PBEsol gives tetragonal Ga<sub>3</sub>B<sub>4</sub>P<sub>7</sub> (I-4m2) (at 1.5 GPa) (remark: without LO-TO splitting) a maximum zone-center phonon frequency (no LO-TO splitting) of 719 cm^-1.
r2SCAN gives tetragonal Zr<sub>6</sub>WPt (I4/mmm) (remark: without LO-TO splitting) a maximum zone-center phonon frequency (no LO-TO splitting) of 203 cm^-1.
PET-OMat-S (machine-learned potential) predicts that stannite Cu<sub>2</sub>HgSiTe<sub>4</sub> (I-42m) (under uniaxial strain of +1.6% in the [100] direction, other dimensions fixed) (remark: without LO-TO splitting) has a maximum zone-center phonon frequency (no LO-TO splitting) of 327 cm^-1.
r2SCAN predicts that tetragonal HfV<sub>2</sub>In<sub>4</sub> (I4/mmm) (remark: without LO-TO splitting) has a maximum zone-center phonon frequency (no LO-TO splitting) of 263 cm^-1.